[SevenNet-l3i5 (machine-learned potential)] SnSiGe₂ [P4̄m2, no. 115], +1.5% biaxial strain parallel to (100): energy relative to the unstrained cell = 3.502 meV/atom, mean in-plane stress, positive in tension = 1.469 GPa